Crystal; Case; Functional; Remark; Result
Si–O cleavage reaction of Si(OH)3-OH with NH2O⁻ (solvent: water); 3 additional explicit H₂O, etchant at 1 mol L⁻¹, associative reaction path; ωB97M-V/SMD//B3LYP-D4; this method missed its lab check; "electronic complexation energy (reactant complex minus separated reactants) -91.1 kJ/mol; electronic energy ΔE of the first TS (formation of the silicon-oxygen bond) with the isolated reactants as zero -49.7 kJ/mol; ΔE_elec of the intermediate (adduct) vs. separated reactants -75.0 kJ/mol; electronic energy of the second transition state (Si–O bond breaking) with respect to the isolated reactants -25.5 kJ/mol; Eel(product complex) − Eel(separated reactants) -78.3 kJ/mol"
aqueous cleavage of the Si-H bond of Si(OSiH3)(SiH3)2-H (a cluster model of silicon's native oxide) by F⁻; 3 additional explicit H₂O, etchant at 1 mol L⁻¹, associative reaction path; ωB97M-V/SMD//B3LYP-D4; this method missed its lab check; "electronic complexation energy (reactant complex minus separated reactants) -42.3 kJ/mol; ΔE_elec of the intermediate (adduct) vs. separated reactants -43.4 kJ/mol; TS2 electronic energy referenced to the free reactants (Si-H bond-breaking and H-transfer step) 29.5 kJ/mol; Eel(product complex) − Eel(separated reactants) -98.0 kJ/mol"
the aqueous cleavage of the Si-N bond of Si(NH2)2(OH)-NH2 (a cluster model of silicon nitride) by HF with H3O⁺; 3 further explicit waters, etchant at 1 mol/L, its parts already together, associative path; ωB97M-V/SMD//B3LYP-D4; this method missed its lab check; "electronic complexation energy (reactant complex minus separated reactants) -101.4 kJ/mol; electronic energy ΔE of the first TS (formation of the silicon-fluorine bond) with the isolated reactants as zero -95.1 kJ/mol; ΔE_elec of the intermediate (adduct) vs. separated reactants -215.8 kJ/mol; electronic energy of the second transition state (Si–N bond breaking) with respect to the isolated reactants -142.5 kJ/mol; Eel(product complex) − Eel(separated reactants) -265.2 kJ/mol"
the aqueous cleavage of the Si-O bond of Si(OSi(OH)3)F2-OSi(OH)3 (a cluster model of SiO2) by H3PO4; 3 further explicit waters, etchant at 1 mol/L, associative path; ωB97M-V/SMD//B3LYP-D4; this method missed its lab check; "electronic complexation energy (reactant complex minus separated reactants) -59.7 kJ/mol; electronic energy ΔE of the first TS (formation of the silicon-oxygen bond) with the isolated reactants as zero -56.2 kJ/mol; ΔE_elec of the intermediate (adduct) vs. separated reactants -63.1 kJ/mol; ΔEel(TS2, Si–O cleavage + 2 H transfers) vs. separated reactants -11.4 kJ/mol; Eel(product complex) − Eel(separated reactants) -39.6 kJ/mol"
the aqueous cleavage of the Si-O bond of SiF3-OSiH3 (a cluster model of SiO2) by HO2⁻ (keeping its O-O bond); 3 further explicit waters, etchant at 1 mol/L, associative path; ωB97M-V/SMD//B3LYP-D4; this method missed its lab check; "electronic complexation energy (reactant complex minus separated reactants) -23.6 kJ/mol; ΔEel (separated reactants → INT1 adduct) -125.7 kJ/mol; E_elec of the Si–O bond-forming transition state TS2 relative to the sum of the isolated reactant energies -105.4 kJ/mol; relative electronic energy of the second intermediate (adduct, separated reactants set to zero) -121.9 kJ/mol; ΔE(TS3) vs. separated reactants (3 H transfers) -84.4 kJ/mol; electronic energy of the third intermediate (an adduct) with respect to the isolated reactants -123.2 kJ/mol"
aqueous-phase Si-Si bond-breaking reaction of HF with SiH(GeH3)2-SiH3 (a model compound for SiGe); direct mechanism with no adduct intermediate, 3 additional explicit waters, etchant concentration 1 mol/L; ωB97M-V/SMD//B3LYP-D4; this method missed its lab check; "electronic complexation energy (reactant complex minus separated reactants) -23.1 kJ/mol; electronic energy of the transition state relative to the separated reactants (Si-F forms, Si-Si breaks and 3 H transfers) 78.9 kJ/mol; Eel(product complex) − Eel(separated reactants) -82.7 kJ/mol"
HF/H3O⁺-mediated cleavage of the Sn–N bond in aqueous solution (oxidised tin nitride surface modelled as a Sn(OH)3-NHSn(OH)3 cluster); 3 additional explicit water molecules, 1 M preassociated etchant, incoming ligand binds to the metal first; ωB97M-V/SMD//B3LYP-D4; "this method missed its lab check; includes the metal's uptake of water; the metal may hold too few waters; forms with a further bridge, which can be much lower, were left out"; "electronic complexation energy (reactant complex minus separated reactants) -215.7 kJ/mol; electronic energy ΔE of the first TS (formation of the tin-fluorine bond) with the isolated reactants as zero -198.8 kJ/mol; electronic energy of the pre-cleavage intermediate bearing a new non-water ligand on the metal, referenced to the free reactants -266.6 kJ/mol; electronic energy of the second transition state (Sn–N bond breaking) with respect to the isolated reactants -183.6 kJ/mol; Eel(product complex) − Eel(separated reactants) -263.1 kJ/mol"
the aqueous cleavage of the Si-O bond of Si(OSiH3)(OH)2-OSiH3 (a cluster model of SiO2) by HF with H3O⁺; 3 further explicit waters, etchant at 1 mol/L, its parts already together, associative path; ωB97M-V/SMD//B3LYP-D4; this method missed its lab check; "electronic complexation energy (reactant complex minus separated reactants) -38.0 kJ/mol; ΔE_elec of TS1 (Si–F formation, 3 H transfers) vs. separated reactants -13.4 kJ/mol; ΔEel (separated reactants → INT1 adduct) -61.7 kJ/mol; electronic energy of the second transition state (hydrogen transfer) with respect to the isolated reactants -21.2 kJ/mol; relative electronic energy of the second intermediate (adduct, separated reactants set to zero) -37.8 kJ/mol; E_elec(TS3, H transfer) − ΣE_elec(isolated reactants) -29.6 kJ/mol"
aqueous Si–O hydrolysis (cluster: Si(OSiH3)2Cl-OSiH3, model for: SiO2, reagent: H2O, assisting species: H3PO4); 3 additional explicit H₂O, etchant at 1 mol L⁻¹, associative reaction path; ωB97M-V/SMD//B3LYP-D4; this method missed its lab check; "electronic complexation energy (reactant complex minus separated reactants) -37.4 kJ/mol; electronic energy ΔE of the first TS (formation of the silicon-oxygen bond) with the isolated reactants as zero -17.6 kJ/mol; electronic energy of the second transition state (hydrogen transfer) with respect to the isolated reactants 9.8 kJ/mol; relative electronic energy of the second intermediate (adduct, separated reactants set to zero) -11.5 kJ/mol; ΔE(TS3) vs. separated reactants (2 H transfers) -3.7 kJ/mol; electronic energy of the third intermediate (an adduct) with respect to the isolated reactants -15.2 kJ/mol"
cleavage of the Si–N bond of the silicon nitride cluster model Si(NH2)2F-NHSiH3 by NH3 in aqueous solution; 3 additional explicit H₂O, etchant at 1 mol L⁻¹, associative reaction path; ωB97M-V/SMD//B3LYP-D4; this method missed its lab check; "electronic complexation energy (reactant complex minus separated reactants) -38.6 kJ/mol; ΔEel (separated reactants → INT1 adduct) -53.8 kJ/mol; electronic energy of the second transition state (hydrogen transfer) with respect to the isolated reactants -33.9 kJ/mol; relative electronic energy of the second intermediate (adduct, separated reactants set to zero) -94.2 kJ/mol; ΔEel(TS3, Si–N formation) vs. separated reactants -32.5 kJ/mol; electronic energy of the third intermediate (an adduct) with respect to the isolated reactants -57.8 kJ/mol"
aqueous HO2⁻ etch step that breaks the Si-O bond of the SiO2 model cluster Si(OSiH3)3-OH but not the etchant's O-O bond; 3 additional explicit H₂O, etchant at 1 mol L⁻¹, associative reaction path; ωB97M-V/SMD//B3LYP-D4; this method missed its lab check; "electronic complexation energy (reactant complex minus separated reactants) -82.8 kJ/mol; electronic energy ΔE of the first TS (formation of the silicon-oxygen bond) with the isolated reactants as zero -59.7 kJ/mol; ΔE_elec of the intermediate (adduct) vs. separated reactants -79.5 kJ/mol; relative electronic energy of transition state 2 (Si-O scission and H transfer, separated reactants as zero) -11.3 kJ/mol; Eel(product complex) − Eel(separated reactants) -74.7 kJ/mol"
aqueous Ga(OH)2(H2O)-AsH2 + OH⁻ reaction (Ga–As cleavage, GaAs cluster model); no further explicit waters, etchant at 1 mol/L, hydrolysis; ωB97M-V/SMD//B3LYP-D4; "this method missed its lab check; includes the metal's uptake of water; the metal may hold too few waters; with so few waters the separated reactants lie too high, so the etchant seems too reactive"; "electronic complexation energy (reactant complex minus separated reactants) -129.4 kJ/mol; electronic energy of the first transition state relative to the separated reactants (Ga-O forms and Ga-As breaks) -38.5 kJ/mol; electronic energy of the intermediate relative to the separated reactants (with the bond broken and no new group other than water on the metal) -51.8 kJ/mol; electronic energy of the second transition state (hydrogen transfer) with respect to the isolated reactants -45.7 kJ/mol; Eel(product complex) − Eel(separated reactants) -117.5 kJ/mol"
aqueous reaction in which HF breaks the Sn-O bond of the Sn(CH3)(OH)2-OSn(OH)2CH3 cluster (a model for a tin-oxo metal oxide resist); 3 extra explicit H2O, [etchant] = 1 M, incoming ligand coordinates to the metal first; ωB97M-V/SMD//B3LYP-D4; "this method missed its lab check; includes the metal's uptake of water; the metal may hold too few waters; forms with a further bridge, which can be much lower, were left out"; "electronic complexation energy (reactant complex minus separated reactants) -64.6 kJ/mol; electronic energy ΔE of the first TS (formation of the tin-fluorine bond) with the isolated reactants as zero -65.0 kJ/mol; ΔE_elec of Int1 (incoming non-aqua ligand coordinated to the metal, bond not yet cleaved) relative to infinitely separated reactants -107.1 kJ/mol; electronic energy of the transition state involving 2 hydrogen transfers (TS2) referenced to the infinitely separated reactants -60.9 kJ/mol; electronic energy of the second intermediate (bond intact, new non-water ligand on the metal) relative to separated reactants -114.2 kJ/mol; ΔE(TS3) vs. separated reactants (3 H transfers) -64.0 kJ/mol"
rupture of the Sn–O linkage of Sn(OH)3–OSi(OH)3 (a molecular model of tin silicate) on reaction with HF in water; 3 extra explicit H2O, [etchant] = 1 M, incoming ligand coordinates to the metal first; ωB97M-V/SMD//B3LYP-D4; "this method missed its lab check; includes the metal's uptake of water; the metal may hold too few waters; forms with a further bridge, which can be much lower, were left out"; "electronic complexation energy (reactant complex minus separated reactants) -119.3 kJ/mol; ΔE_elec of TS1 (Sn–F formation, 2 H transfers) vs. separated reactants -67.7 kJ/mol; electronic energy of the pre-cleavage intermediate bearing a new non-water ligand on the metal, referenced to the free reactants -117.5 kJ/mol; electronic energy of the second transition state (Sn–O bond breaking) with respect to the isolated reactants -96.5 kJ/mol; Eel(product complex) − Eel(separated reactants) -125.7 kJ/mol"
aqueous cleavage of the In-O bond of In(OH)2(H2O)-OZn(OH)(H2O)2 (a cluster model of an oxide of In, Ga, Zn or Sn, such as IGZO or ITO) by OH⁻; 1 M etchant, +3 explicit H2O, hydrolytic cleavage; ωB97M-V/SMD//B3LYP-D4; "this method missed its lab check; includes the metal's uptake of water; the metal may hold too few waters; forms with a further bridge, which can be much lower, were left out"; "electronic complexation energy (reactant complex minus separated reactants) -127.6 kJ/mol; transition-state electronic energy for In–O bond cleavage relative to separated reactants -84.0 kJ/mol; Eel(product complex) − Eel(separated reactants) -98.0 kJ/mol"
aqueous cleavage of the Si-Si bond of Si(SiH3)(NH2)(OH)-SiH3 (a cluster model of silicon with nitrogen) by water; associative reaction in pure water with 3 more waters included explicitly; ωB97M-V/SMD//B3LYP-D4; this method missed its lab check; "electronic complexation energy (reactant complex minus separated reactants) -33.5 kJ/mol; ΔE_elec of TS1 (Si–O formation, 2 H transfers) vs. separated reactants 19.1 kJ/mol; ΔE_elec of the intermediate (adduct) vs. separated reactants -56.2 kJ/mol; electronic energy of the second transition state relative to the separated reactants (Si-Si breaks and H transfer) -7.3 kJ/mol; Eel(product complex) − Eel(separated reactants) -161.5 kJ/mol"
aqueous Si–N bond cleavage in Si(NHSiH3)3-NH2 (Si3N4 cluster model) by H2O with the assistance of HF; 3 additional explicit H₂O, etchant at 1 mol L⁻¹, associative reaction path; ωB97M-V/SMD//B3LYP-D4; this method missed its lab check; "electronic complexation energy (reactant complex minus separated reactants) -66.6 kJ/mol; electronic energy of the first saddle point (Si–O bond making with H transfer) relative to the separated-reactant asymptote -37.4 kJ/mol; ΔE_elec of the intermediate (adduct) vs. separated reactants -69.4 kJ/mol; electronic energy of the second transition state (Si–N bond breaking) with respect to the isolated reactants -61.5 kJ/mol; Eel(product complex) − Eel(separated reactants) -129.6 kJ/mol"
the aqueous cleavage of the Si-N bond of Si(NH2)3-NHSiH3 (a cluster model of silicon nitride) by two HF; 3 further explicit waters, etchant at 1 mol/L, its parts already together, associative path; ωB97M-V/SMD//B3LYP-D4; this method missed its lab check; "electronic complexation energy (reactant complex minus separated reactants) -80.1 kJ/mol; electronic energy ΔE of the first TS (formation of the silicon-fluorine bond) with the isolated reactants as zero -58.8 kJ/mol; ΔEel (separated reactants → INT1 adduct) -122.2 kJ/mol; electronic energy of the transition state involving 2 hydrogen transfers (TS2) referenced to the infinitely separated reactants -110.4 kJ/mol; relative electronic energy of the second intermediate (adduct, separated reactants set to zero) -162.2 kJ/mol; ΔEel(TS3, Si–F formation) vs. separated reactants -131.2 kJ/mol"
Si-C bond breaking by F⁻ in the water-solvated Si(OH)3-CH3 cluster model of a low-dielectric-constant organosilicate; 3 additional explicit H₂O, etchant at 1 mol L⁻¹, associative reaction path; ωB97M-V/SMD//B3LYP-D4; this method missed its lab check; "electronic complexation energy (reactant complex minus separated reactants) -61.3 kJ/mol; electronic energy ΔE of the first TS (formation of the silicon-fluorine bond) with the isolated reactants as zero -16.8 kJ/mol; ΔE_elec of the intermediate (adduct) vs. separated reactants -29.5 kJ/mol; relative electronic energy of transition state 2 (Si-C scission and H transfer, separated reactants as zero) 99.6 kJ/mol; Eel(product complex) − Eel(separated reactants) -121.2 kJ/mol"
hydrolytic cleavage of the silicon–nitrogen bond of the SiCN model compound Si(NH2)3-N(CH3)SiH3 by H2O in an aqueous medium; associative reaction in pure water with 3 more waters included explicitly; ωB97M-V/SMD//B3LYP-D4; this method missed its lab check; "electronic complexation energy (reactant complex minus separated reactants) -41.1 kJ/mol; electronic energy ΔE of the first TS (formation of the silicon-oxygen bond) with the isolated reactants as zero 27.3 kJ/mol; ΔEel (separated reactants → INT1 adduct) -69.5 kJ/mol; electronic energy of the second transition state (hydrogen transfer) with respect to the isolated reactants -31.4 kJ/mol; relative electronic energy of the second intermediate (adduct, separated reactants set to zero) -42.6 kJ/mol; E_elec(TS3, H transfer) − ΣE_elec(isolated reactants) 8.2 kJ/mol"
aqueous Ge-O scission with HCl as the etching species (Ge(OH)3-OGe(OH)3 cluster for GeO2); 3 additional explicit water molecules, 1 M preassociated etchant, associative pathway; ωB97M-V/SMD//B3LYP-D4; this method missed its lab check; "electronic complexation energy (reactant complex minus separated reactants) -70.8 kJ/mol; electronic energy ΔE of the first TS (formation of the germanium-chlorine bond) with the isolated reactants as zero -52.9 kJ/mol; ΔEel (separated reactants → INT1 adduct) -54.7 kJ/mol; electronic energy of the second transition state (hydrogen transfer) with respect to the isolated reactants -47.9 kJ/mol; relative electronic energy of the second intermediate (adduct, separated reactants set to zero) -56.9 kJ/mol; electronic energy ΔE of the third TS (rupture of the Ge–O bond) measured from the isolated reactants -50.7 kJ/mol"
Mo–O bond-breaking reaction of the MoO3 model cluster MoO2(OH)-OMoO2OH with AcOH in water; 3 extra explicit H2O, [etchant] = 1 M, incoming ligand coordinates to the metal first; ωB97M-V/SMD//B3LYP-D4; "this method missed its lab check; includes the metal's uptake of water; the metal may hold too few waters; forms with a further bridge, which can be much lower, were left out"; "electronic complexation energy (reactant complex minus separated reactants) -56.1 kJ/mol; electronic energy of the first saddle point (Mo–O bond making with H transfer) relative to the separated-reactant asymptote -48.7 kJ/mol; ΔE_elec of Int1 (incoming non-aqua ligand coordinated to the metal, bond not yet cleaved) relative to infinitely separated reactants -90.4 kJ/mol; E_elec of the Mo–O bond-forming transition state TS2 relative to the sum of the isolated reactant energies -44.3 kJ/mol; electronic energy of the second intermediate (bond intact, new non-water ligand on the metal) relative to separated reactants -64.9 kJ/mol; E_elec(TS3, H transfer) − ΣE_elec(isolated reactants) -45.8 kJ/mol"
aqueous Si(CH2SiH3)(OH)2-NHSiH3 + F⁻ reaction (Si–N cleavage, SiCN cluster model); 3 additional explicit H₂O, etchant at 1 mol L⁻¹, associative reaction path; ωB97M-V/SMD//B3LYP-D4; this method missed its lab check; "electronic complexation energy (reactant complex minus separated reactants) -59.8 kJ/mol; electronic energy ΔE of the first TS (formation of the silicon-fluorine bond) with the isolated reactants as zero -32.7 kJ/mol; ΔEel (separated reactants → INT1 adduct) -45.2 kJ/mol; electronic energy of the second transition state (hydrogen transfer) with respect to the isolated reactants 0.6 kJ/mol; relative electronic energy of the second intermediate (adduct, separated reactants set to zero) -14.6 kJ/mol; TS3 electronic energy referenced to the free reactants (Si-N bond-breaking and H-transfer step) -9.3 kJ/mol"
the aqueous cleavage of the Ge-H bond of Ge(GeH3)3-H (a cluster model of germanium) by HF2⁻; 3 further explicit waters, etchant at 1 mol/L, direct path with no adduct; ωB97M-V/SMD//B3LYP-D4; this method missed its lab check; "electronic complexation energy (reactant complex minus separated reactants) -26.0 kJ/mol; electronic energy of the transition state relative to the separated reactants (Ge-F forms, Ge-H breaks and H transfer) 82.4 kJ/mol; Eel(product complex) − Eel(separated reactants) -14.0 kJ/mol"